Computed values

Calculations on AlBAs₂ (R3m, no. 160) (external pressure of 15 GPa) with HSE06 yield a calculated band gap of 0.7 eV.
With HSE06, we obtain for ordered Sn₀.₂₅Si₀.₇₅ (Pmm2, no. 25) a calculated band gap of 0.2 eV.
Calculations on V₃N (P6₃22, no. 182) (constrained to the Fe₃N lattice) with PBEsol+DMFT yield a calculated band gap of 0.0 eV. When unstrained V3N (phase not stated) is measured, the band gap is 0 eV (metallic, no gap).
Calculations on HgNa₂Te₂ (I4/mmm, no. 139) with LDA yield a calculated band gap of 0.6 eV.
Calculations on ordered InGa₀.₅Al₀.₅O₃ (P6̄m2, no. 187) (external pressure of 5 GPa) with PBE0-1/3 yield a calculated band gap of 5.2 eV.
With HISS, we obtain for MoGeSi (C2/m) a calculated band gap of 0.0 eV.
With r2SCAN-L, we obtain for Ag₂TeBr₄I₂ (I4/m, no. 87) (constrained to the K₂TeBr₄I₂ lattice) a calculated band gap of 1.5 eV.
With rVV10, we obtain for ZrPb2S5Se (P3m1) (on the lattice of ZrSn2S5Se) a calculated band gap of 0.0 eV.